crystal	symmetry	case	functional	result
TaRuRhCo	Pmmm	at 2.5 GPa	LDA	calculated band gap 0.00 eV
anhydrite (CaSO4)	Cmcm	+1% biaxial strain in the (100) plane, other dimensions held	PBEsol	mean electron mass 0.52 m_e
N2 Ta1 V1	P4/mmm, #123	at 10 GPa	PET-OMAD-S (machine-learned potential)	volume 9.3 Å³/atom
Cd1 Hg1 Sn2 Te4	Cm, #8	-	HSE06	calculated band gap 0.73 eV